Compound & Symmetry & Case & experiment & Theory & Result \\
\hline
In2Ge2O7 & Fd-3m & - & In2Ge2O7 (C2/m): band gap = 4.43 eV & HSE & calculated band gap 3.14 eV \\
CaFeO$_{12}$P$_{3}$Ti & R3c & - & - & HSE & volume 12.8 Å3/atom \\
SiSe & Cmc21 & - & - & r2SCAN+rVV10 & density 3.64 g/cm^3; energy of cohesion 4.09 eV/atom \\
As$_{4}$CdMgSi$_{2}$ & I$\bar{4}$ & - & - & r2SCAN+rVV10 & volume 23.4 Å3/atom \\
Nb$_{5}$Te$_{4}$W & Cmmm & - & - & r2SCAN+rVV10 & magnetization M 0.00 μ_B/atom \\
In$_{2}$O$_{40}$Sn$_{19}$Sr$_{19}$ & C2 & - & - & HSE06+D3 & volume 19.7 Å3/atom \\
TiPd3 & P63/mmc & (10-10) surface & - & DFT-LDA & WF 5.23 eV \\
CsCuNd$_{2}$Se$_{4}$ & C2/m & - & - & HSE & volume 29.7 Å3/atom \\
CuO$_{16}$S$_{2}$Sb$_{6}$ & P$\bar{1}$ & - & - & r2SCAN+U+rVV10 & B$_{0}$ 45 GPa \\
Mo$_{2}$O$_{7}$Zn & P2$_{1}$/c & - & - & r²SCAN & density 3.92 g/cm^3; energy above the convex hull of competing phases 20 meV/atom; energy of cohesion 5.26 eV/atom \\
Al$_{6}$AsP$_{5}$ & C2 & - & - & r2SCAN+rVV10 & B$_{0}$ 89 GPa \\
Mg$_{9}$N$_{3}$PSb$_{2}$ & P4/mmm & - & - & r²SCAN & volume 15.7 Å3/atom \\
O$_{4}$PuRb$_{2}$ & I4/mmm & - & - & r²SCAN & magnetization M 0.00 μ_B/atom \\
Hf6ON2 & P-31m & - & - & r²SCAN & volume 15.3 Å3/atom \\
Ba9La2S12 & C2/m & - & - & r2SCAN+rVV10 & density 4.23 g/cm^3; energy above the convex hull of competing phases 51 meV/atom; energy of cohesion 5.26 eV/atom \\
TiTcSi & P-62m & (20-21) surface & - & r²SCAN & WF 4.25 eV \\
LiAc2AgO4 & P21 & (102) surface & - & r²SCAN & surface energy 0.73 J/m2 \\
Ba$_{3}$NiO$_{4}$ & R$\bar{3}$ & - & - & r2SCAN+U+rVV10 & enthalpy of formation -2.42 eV/atom \\
RbNaBa5Sc4Sn4 & I4mm & - & - & r2SCAN+rVV10 & volume 39.7 Å3/atom \\
La$_{2}$O$_{6}$W & P2$_{1}$2$_{1}$2$_{1}$ & - & La2O6W (phase not stated): formation enthalpy = -2807 kJ/mol, or -3.233 eV/atom & r2SCAN+U & enthalpy of formation -3.25 eV/atom \\
HfAs2O7 & P21 & - & - & r²SCAN & calculated smallest valence-to-conduction band separation at the same k-point 4.77 eV \\
SnP4O11 & C2/m & - & - & r2SCAN+rVV10 & enthalpy of formation -2.14 eV/atom \\
niobium trisulfide-HP & - & - & NbS3 (distorted ZrSe3 type, P-1): density = 4.143 g/cm³ & r2SCAN+rVV10 & density 4.16 g/cm^3; energy of cohesion 4.97 eV/atom; DOS at E$_{F}$ 0.114 per eV per atom \\
GaS$_{15}$Se$_{3}$TaW$_{8}$ & P$\bar{3}$m1 & - & - & HSE & calculated band gap 1.84 eV \\
Br$_{24}$Li$_{6}$Sn$_{8}$Tl & C2 & - & - & PBE0 & E$_{g}$^PBE0 2.06 eV \\
CaRhO3 & C2/m & - & - & r²SCAN & B$_{0}$ 90 GPa \\
Cu$_{3}$LaS$_{3}$ & R$\bar{3}$ & - & - & HSE06+D3 & calculated smallest valence-to-conduction band separation at the same k-point 2.52 eV; calculated electronic band gap E$_{g}$ with SOC included 2.10 eV; density 5.59 g/cm^3; energy above the convex hull of competing phases 33 meV/atom \\
CsSc$_{12}$Si$_{2}$Te$_{12}$ & P$\bar{3}$m1 & - & - & r2SCAN+rVV10 & density 5.40 g/cm^3; energy above the convex hull of competing phases 59 meV/atom; energy of cohesion 4.66 eV/atom; DOS at E$_{F}$ 0.46 per eV per atom \\
IrSc$_{3}$ & Pnma & - & - & r²SCAN & volume 21.4 Å3/atom \\
(010) F$_{7}$GaPb surface & C2/m & - & - & r2SCAN+rVV10 & semi-local DFT electron affinity (EA) 9.08 eV; E$_{vac}$ − E$_{VBM}$ (semilocal DFT) 11.60 eV \\
rhenium(V) oxide (Re$_{2}$O$_{5}$) & C2/c & NSP calculation & - & r²SCAN & enthalpy of formation -1.65 eV/atom \\
(331) O$_{13}$Se$_{3}$Zn$_{4}$ surface & F$\bar{4}$3c & - & - & r²SCAN & surface energy 0.41 J/m2 \\